Simulation summary

compound & space group & system & method & remark & result \\
\hline
silicon-rich a-SiN:H ([H] = 13 at.%, cell composition Si52N56H16) & - & one H2 molecule, at one cell's bottleneck, centred 1.35 Å from the nearest atom of the undisturbed glass, closest contact H to H 1.55 Å & PBE0-D3(BJ) on r2SCAN+rVV10 geometries & not checked against measurements; the glass is a bond-switching model; what the saddle joins is unconfirmed; a lower path may be missing; the top is approximate, as no saddle converged & permeation energy barrier ΔE_perm (top of the easiest pathway through the glass, with the free gas as zero) 1.94 eV; E_a for diffusion (highest transition state on the easiest route through the glass vs. the most stable site) 2.09 eV \\
SiHCl3(ads) → SiHCl2(ads) + Cl(ads) on Si-terminated CoSi2(111) at a Cp precoverage of 4.0 nm⁻² & - & 1.49 nm² cell & rev-vdW-DF2 & the layer has a lower arrangement that the search missed; the barrier may be too low, as DFT didn't follow the whole path & Si-Cl bond length in the transition state (breaking bond) 3.28 Å; rigid-slab imaginary frequency at the first-order saddle point, given as a positive number 21 1/cm; q_ads(TS), net Bader charge -0.90 e; ΔZPE‡ (forward) -0.07 eV \\
Zn replacing Hf near the interface of an amorphous HfO2 layer on amorphous InGa3Zn2O8 & - & 5.6 Å into the amorphous HfO2 from interface 2, at a site bonded to 7 O & TASK & one site in one model; a metastable level in HSE06; the glass itself may hold the carrier; includes a wider rearrangement of the stack; involves a charge at which the stack's own anions bond to each other; not converged with the cell's size; the same calculation in HSE06 missed its lab check & E(0/-1) − E_V, with E_V of amorphous InGa3Zn2O8 0.38 eV \\
clean GaAs(110) & - & surface Ga atom (bonded to 3 As, and to O of the adsorbate; 0.4 Å below the adsorbate-free surface's top heavy atom; one of 3 alike) beside reacted N2O (split into N2 (with no bond to the surface) and O (on Ga)), coverage 0.74 per nm² & HSE06 ΔSCF on r2SCAN+rVV10 geometries & its lab check passed, but had no case like this; its calibration, in a metal, may not carry over; other products may be lower & Ga 2p3/2 binding energy (referenced to the vacuum level of the adsorbate-free surface, calibrated to one measured line) 1121.88 eV \\
hydroxylated monoclinic HfO2(-111) surface (2.3 terminal OH/nm², 2.3 bridging OH/nm²) & - & W atom (in Cl5W; bonded to 5 Cl, and to O of the surface) of reacted WCl6 (split into Cl5W (on Hf and O) and Cl (on Hf)), coverage 0.76 per nm² & HSE06 ΔSCF on r2SCAN+rVV10 geometries & not checked against measurements; other products may be lower; less sure, as electrons probably drifted into a level that the hole pulls down; less sure for a transition metal in a compound & E_B(W 4f7/2) − E_B(W 4f7/2 of W bonded to 6 Cl in gas-phase WCl6) -2.00 eV \\
cubic scandium trialuminide (Al3Sc) & Pm-3m & randomly distributed B interstitials, 5.8 per 100 lattice sites & r2SCAN on PBEsol geometries & - & approx. Sc share of PDOS(E_F) 62 %; approx. Al share of PDOS(E_F) 32 %; approx. B share of PDOS(E_F) 6 % \\
amorphous-phase ZrSiO4 & - & reaction Si-O + H2 → Si-H + H-O of one molecule with one Si-O bond, at one 1.59 Å bond picked for a low transition state, with the attacked Si bonded to 4 O, and the leaving O to 1 Si and 1 Zr at an angle of 126° to the bond & PBE0-D3(BJ) on r2SCAN+rVV10 geometries & a learned potential made the glass; the attacked bond doesn't fully break & computed HOMO–LUMO gap of the product cell at Γ 5.72 eV \\
a single Sn adatom on bare Si(100), with buckled dimers (p(2×2)) & - & - & r2SCAN+rVV10 & this method missed its lab check on barriers; the search for paths was incomplete; assumes that the spin changes freely along the path & surface migration energy by the hopping mechanism, easiest direction 0.445 eV \\
H interstitial in low-density amorphous InGaZnO4 (5.53 g/cm³) & - & 168-atom sample no. 2, Fermi level at the conduction band minimum, against ½H2 & HSE06 (relaxed in HSE06) & a learned potential made the glass; the activation energy is too high, to judge by measurements & ΔE_f(min) + ΔE_m(long-range) for charge state +1 0.39 eV \\
amorphous In-Ga mixed oxide with a molar In-to-Ga ratio of 2:1 & - & O atom (neighbours Ga at 1.90 Å (which has 4 O), Ga at 1.90 Å (4 O), In at 2.08 Å (6 O); 2.56 Å from the defect) at an O vacancy holding one H (charge -1; as H on metal; the missing O was bonded to 1 In and 2 Ga; nearest metals Ga at 1.8 Å, Ga at 2.0 Å, In at 2.4 Å, Ga at 2.8 Å and In at 3.1 Å) & HSE06 ΔSCF on r2SCAN geometries & not checked against measurements; a learned potential made the glass; it may ionize in a larger cell; metals trap two of the electrons, and in HSE06 such forms are almost never as stable as charge +1; without the cell's charged background, about 0.2 eV higher per unit of positive charge & O 1s binding energy relative to the average for oxygen in the defect-free film 0.06 eV \\
single adsorbed tantalum atom on (110)-oriented molybdenum strained 3% in biaxial tension & - & - & transition-state theory on RPBE with r2SCAN+rVV10's prefactor & not checked against measurements & per-path rate constant for hopping in the lowest-barrier direction at 25 °C 870 s⁻¹; per-path rate constant for hopping in the lowest-barrier direction at 100 °C 61000 s⁻¹; per-path rate constant for hopping in the lowest-barrier direction at 250 °C 7.8e+06 s⁻¹; per-path rate constant for hopping in the lowest-barrier direction at 400 °C 1.1e+08 s⁻¹ \\
hexagonal gallium nitride & - & Li-As pair (Li_Ga–As_N), charge +1, spin 1/2, about C1 symmetry, nucleus: As with 1 N at 2.01 Å, 1 Li at 2.32 Å and 2 Ga at 2.41 to 2.46 Å, part of the defect and with the most spin & DFT-HSE06 & a lower, rearranged state exists & C_Q(⁷⁵As) -242 MHz; EFG asymmetry (V_xx − V_yy)/V_zz 0.79; Voronoi atomic spin population ρ 0.405 electrons; spin-up minus spin-down s occupation in the atom's PAW sphere 0.017 electrons; N_p↑ − N_p↓ in the atom's PAW sphere 0.232 electrons; d-orbital spin population in the atom's PAW sphere 0.004 electrons \\
A-lanthana & - & vacancy-Al pair (V_O–Al_La), charge -2, spin 1, on the O site with 4 La at a mean 2.39 Å, about C1 symmetry, nucleus: La with 7 O at 2.31 to 2.75 Å, 8.73 Å from the atom with the most spin & DD-PBE0 on HSE06 geometries & hardly checked against measurements for such a metal; the ground state is unsure; probably depends on the cell's size; the orbital term is left out, and may be large; the isotropic part lacks core polarization & isotropic hyperfine constant a_iso of ¹³⁹La 13.3 MHz; ¹³⁹La dipolar hyperfine term A_dip (A∥ = A_iso + 2A_dip) -0.25 MHz \\
low-cristobalite SiO2(101) (single-silanol coverage: 4.9 nm⁻²) & - & band of the O-H stretch of hydrogen-bonded OH bonded to Si (mixed with the O-H stretch of hydrogen-bonded OH bonded to Hf and Si; one mode per cell) at the reacting site after the step O-HfI3* + H2O → O-HfI2(OH)* + HI (earlier: HfI4 binds at O-H and loses I as HI), 1.6 nm² cell & DFT-PBEsol & the product may have lower forms & bond length averaged over the stretching bonds 1.008 Å \\
MgO & Fm-3m & Au on Mg's site, charge +2, spin 1/2, about D4h symmetry, nucleus: O with 5 Mg at 2.08 to 2.13 Å and 1 Au at 2.21 Å, 2.21 Å from the atom with the most spin, mean of 2 alike & DFT-HSE06 & - & ¹⁷O principal hyperfine coupling constant (smallest in magnitude) -36.3 MHz; intermediate-magnitude principal value of the ¹⁷O hyperfine tensor -36.3 MHz; ¹⁷O A-tensor eigenvalue of largest magnitude -157 MHz; core correction A_1c to the ¹⁷O Fermi-contact hyperfine coupling 33.6 MHz \\
β-Si3N4(0001) with 6.0 NH2 and 6.0 NH per nm² & - & etch step (*N)2(*NH)Si(OH) + HCl(g) → (*N)2(*NH)SiCl + H2O(g) (HCl replacing OH), 1.50 nm² cell & transition-state theory on HSE06-D3(BJ)//r2SCAN+rVV10 & r2SCAN+rVV10 missed its lab check on barriers; a higher saddle may lie on the way & log10 of the rate of passage through the TS in s⁻¹ per free site from the gas-phase reactant at 1 Torr and 250 °C -12.3; log10 of the rate of passage through the TS in s⁻¹ per free site from the gas-phase reactant at 1 Torr and 600 °C -6.2 \\
amorphous phase of In-Ga-Zn-O with 1:1:2 cation stoichiometry & - & Zn atom (neighbours O at 1.90, 1.96 and 2.00 Å; H at 1.64 Å; nearest metal Zn at 2.70 Å; 1.64 Å from the defect) at an O vacancy with one H 3.1 Å away (charge -1; as H on metal; the missing O was bonded to 1 In, 1 Ga and 2 Zn; the metals nearest to the vacant site are In at 1.7 Å, In at 2.1 Å, Zn at 2.2 Å, Ga at 2.7 Å and Zn at 3.2 Å) & DFT-r2SCAN & not checked against measurements; a learned potential made the glass; metals trap two of the electrons, and in HSE06 such forms are almost never as stable as charge +1; includes a lasting rearrangement of the glass; without the cell's charged background, about 0.2 eV higher per unit of positive charge; with the core hole its sign may differ & initial-state Zn 1s core-level binding energy shift relative to the Zn average in the defect-free film 0.27 eV; defect-induced initial-state shift in the Zn 1s binding energy of the same atom 0.09 eV \\
cubic nickel monoaluminide (NiAl) & Pm-3m & vacancy-assisted Sc migration, on Ni's site, paired with a vacancy of Ni & DFT-r2SCAN & not checked against measurements & vacancy–solute binding energy, positive for attraction 0.21 eV \\
the gas-phase protolysis SiI(CH3)2(N(CH3)2) + HI → SiI2(CH3)(N(CH3)2) + CH4 & - & - & transition-state theory with Eckart tunneling on ωB97M-V//ωB97X-D3(BJ) & this method missed its lab check on rates & log10 P_rxn (per collision, T = 100 °C, high-pressure limit) -27.8; log10 P_rxn (per collision, T = 200 °C, high-pressure limit) -22.9; log10 P_rxn (per collision, T = 300 °C, high-pressure limit) -19.7; log10 P_rxn (per collision, T = 400 °C, high-pressure limit) -17.4 \\
gaseous Nb(CH3O)3Cl2 & - & - & ωB97X-D3(BJ) & - & molecular dipole moment 2.00 D \\
V_O–2H complex near the HfSiO4/Si(001) interface & - & 0.4 Å into the amorphous HfSiO4 from interface 1, the upper (001) face of Si against HfSiO4 & TASK & one site in one model; a metastable level in HSE06; its depth differs with its charge; the same calculation in HSE06 missed its lab check & +2/+1 CTL with respect to the VBM of Si 0.62 eV \\
cubic copper (Cu) & Fm-3m & Co–Co solute pair (both atoms on Cu lattice sites), 108-site supercell, 4.38 Å apart, on lattice sites 4.37 Å apart, sharing 2 host neighbours, parallel moments & DFT-r2SCAN & this method missed its lab check on indium's pairs in Cu and Ag; a lower filling of the d orbitals may be missing & binding energy (positive for attraction) -0.005 eV \\
cubic zinc telluride (ZnTe) & F-43m & P at the Te position (P_Te), charge -1, no free-carrier scattering, 1e20 defects/cm³ & HSE06 (partly with r2SCAN force constants) + T-matrix and Boltzmann transport & the same calculation in r2SCAN missed its lab check on dopants that give free carriers; the defect's scattering is probably a little low & κ_ph at room temperature for a 20 nm phonon-boundary scattering length 2.54 W/(m·K); κ_ph at room temperature for a 100 nm phonon-boundary scattering length 5.13 W/(m·K); κ_ph at room temperature for a 1000 nm phonon-boundary scattering length 9.99 W/(m·K) \\
Mg3CdTe4 & P-43m & Zr on Cd's site, an ordered alloy & DD-RSH-CAM & - & minimum Zr–Te interatomic distance in charge state +2 2.76 Å; Zr off-site displacement, q = +2 0.01 Å; minimum Zr–Te interatomic distance in charge state 0 2.88 Å; Zr off-site displacement, q = 0 0.00 Å \\